Calculated properties

We ran r2SCAN with spin–orbit coupling + Boltzmann transport with a constant mean free path on AuCu3-type YIn3 [Pm-3m] (r2SCAN structure) (remark: not checked against measurements) and found that its orbital contribution to the transverse MR ratio (3-axis avg., B·λ = 100 T·nm) is 1.6 %, its orbital contribution to the transverse MR ratio (3-axis avg., B·λ = 1000 T·nm) is 37 %, its ordinary (orbital) longitudinal magnetoresistance averaged over three axes at a field–mean-free-path product of 100 T nm is 1.1 % and its ordinary (orbital) longitudinal magnetoresistance averaged over three axes at a field–mean-free-path product of 1000 T nm is 22 %.
We ran HSE06 + Boltzmann transport with a constant mean free path on YOsB4 [Pbam] (r2SCAN structure, axes c < a < b) (remark: not checked against measurements) and found that its orbital contribution to the transverse MR ratio (3-axis avg., B·λ = 100 T·nm) is 1.7 %, its orbital contribution to the transverse MR ratio (3-axis avg., B·λ = 1000 T·nm) is 51 %, its ordinary (orbital) longitudinal magnetoresistance averaged over three axes at a field–mean-free-path product of 100 T nm is 0.61 % and its ordinary (orbital) longitudinal magnetoresistance averaged over three axes at a field–mean-free-path product of 1000 T nm is 11 %.
We ran r2SCAN + Boltzmann transport with a constant mean free path on La7Os4C9 [C2/m, No. 12] (relaxed using the r2SCAN functional, b the shortest axis and a the longest) (remark: not checked against measurements) and found that its orbital contribution to the transverse MR ratio (3-axis avg., B·λ = 100 T·nm) is 2.0 %, its orbital contribution to the transverse MR ratio (3-axis avg., B·λ = 1000 T·nm) is 48 %, its ordinary (orbital) longitudinal magnetoresistance averaged over three axes at a field–mean-free-path product of 100 T nm is 1.0 % and its ordinary (orbital) longitudinal magnetoresistance averaged over three axes at a field–mean-free-path product of 1000 T nm is 31 %.
We ran HSE06 + Boltzmann transport with a constant mean free path on YB12 [Fm-3m, No. 225] (relaxed using the r2SCAN functional) (remark: not checked against measurements) and found that its orbital contribution to the transverse MR ratio (3-axis avg., B·λ = 100 T·nm) is 0.31 %, its orbital contribution to the transverse MR ratio (3-axis avg., B·λ = 1000 T·nm) is 14 %, its ordinary (orbital) longitudinal magnetoresistance averaged over three axes at a field–mean-free-path product of 100 T nm is 0.16 % and its ordinary (orbital) longitudinal magnetoresistance averaged over three axes at a field–mean-free-path product of 1000 T nm is 5.4 %.